DFT results

With DFT (LDA), we obtain for CClN (No. 107) an elastic stiffness constant C11 of 7.31 GPa, an elastic stiffness constant C12 of 8.41 GPa, an elastic stiffness constant C13 of 2.24 GPa, an elastic stiffness constant C33 of 87.61 GPa and an elastic stiffness constant C44 of -1.89 GPa.
In experiments on Bi2Se3 (R-3m), the hole mass is 0.12 m_e. Calculations on guanajuatite (Bi₂Se₃) with LAK yield a harmonic average of the effective mass of holes over crystal directions of 0.899 m₀.
With r2SCAN+D4, we obtain for C₂H₅F₆N₂As (No. 14) an ε(0) of 5.
Calculations on Fe₃PtPdNi₇ (No. 25) with DFT-r2SCAN yield an electronic density of states near the Fermi level (within about 0.4 eV) of 0.633 states/eV per atom, a DOS spin polarization near EF of -57.40 % and a largest atomic spin magnetic moment of 3.344 μ_B.
With PET-OMat-S (machine-learned potential), we obtain for MoP (No. 194) a frequency of the lowest Γ-point optical mode (negative values denote imaginary frequencies) of 164.4 1/cm.
With DFT-PBEsol, we obtain for HfZr₃Pb₂As₂ (No. 164) (P3̄m1-type order, 0% pairs of dissimilar atoms) a theoretical VBM–CBM gap of 0.0 eV.
Calculations on MgTaCu₄ (No. 216) with DFT (LDA) yield an electronic density of states near the Fermi level (within about 0.2 eV) of 0.711 states/eV per atom.
With DFT-PBEsol, we obtain for Zr₃PbO (No. 63) a lattice parameter a of 3.471 Å, a unit-cell edge length b of 11.63 Å, a cell length c of 9.017 Å, a ρ of 9.069 g/cc and an average nearest-neighbor distance of 2.419 Å.
Calculations on C₉H₅N (No. 2) with rVV10 yield a theoretical VBM–CBM gap of 2.8 eV.
Calculations on Ta₁₁Mo (No. 65) with N12 yield an average volume per atom of 17 A^3/atom.
With B1WC, we obtain for Lu₂In₂SeS₅ (No. 8) a theoretical VBM–CBM gap of 1.6 eV.
Calculations on PdSnS2Te (C2/m) with OFR2 yield a theoretical min. direct gap of 1.158 eV.